First-principles data

InGeSb$_{2}$ (space group R$\bar{3}$m, #166)
functional: PET-OMat-S (machine-learned potential)
lowest zone-center optical phonon frequency (negative if imaginary): 70.63 cm^-1

NiSnO3 (space group R-3), -2.25% uniaxial strain along [11-20], other dimensions held
functional: DFT-PBEsol
lowest zone-center optical phonon frequency (negative if imaginary): 141.1 cm^-1

B$_{5}$N$_{3}$Sb$_{2}$ (space group Imm2, #44)
functional: PET-MAD-S 1.6 (machine-learned potential)
lowest zone-center optical phonon frequency (negative if imaginary): 51.57 cm^-1

ZrSeS (space group P2/m, #10)
functional: DFT (LDA)
lowest zone-center optical phonon frequency (negative if imaginary): 77.10 cm^-1